When a surface Al atom (bonded to 3 Al, and to 2 F of the adsorbate; 1.3 Å above the adsorbate-free surface's top heavy atom) beside the adsorbed product of the step MoF6 → MoF5* + F* on clean (111) surface of aluminum (coverage 0.91 per nm²) is calculated with r²SCAN+rVV10 (remark: the product may have lower forms), the shortest Al–Al bond length is 2.67 angstrom, the largest bond length d(Al–Al) is 2.99 angstrom, the d_min(Al_surf–F_ads) is 1.76 angstrom and the longest surface–adsorbate Al–F bond is 1.82 angstrom.